Calculated properties

Ga-III in I4/mmm, (100) surface, 11.2 Å film; DFT-LDA (remark: doubtful); mean density of states in a window of roughly ±0.2 eV centred on E<sub>F</sub> 0.452 states/eV per atom
FrLuSe2 in R-3m; r²SCAN; mean atomic volume 32 Å^3/atom
Ni2CuAl3 in P4/mmm, (110) surface, 8.2 Å film; GGA-PBEsol (remark: doubtful); mean density of states in a window of roughly ±0.2 eV centred on E<sub>F</sub> 0.385 states/eV per atom
BeP2 in P21/c, (001) surface, 3.4 Å film; rSCAN; electron affinity χ 4.6 eV
Au1 Cu2 Rh1 in P4/mmm; DFT-LDA; frequency of the lowest Γ-point optical mode (negative values denote imaginary frequencies) 100.5 1/cm
Pt3Al in P4/mbm, Ca substituting for Pt (site 3 of 3), 1 in 24; r²SCAN (remark: doubtful: a label or description may not fit the structure that was computed); mean density of states in a window of roughly ±0.4 eV centred on E<sub>F</sub> 0.445 states/eV per atom
In1 Nb1 O4(010) slab in P2/c, 11.6-Å-thick slab; GGA-PBEsol; γ<sub>surf</sub> 0.8 J/m^2
As1 Sb3 Zr5 in P6<sub>3</sub>/mcm, tin substituting for antimony (SnSb), sublattice concentration 1/12; HSE; mean density of states in a window of roughly ±0.4 eV centred on E<sub>F</sub> 0.435 states/eV per atom